First-principles data

Formula, Space group, Method, Formation energy from the elements [eV per atom]
MnSO3·3H2O, P212121, r2SCAN+U+rVV10, -1.30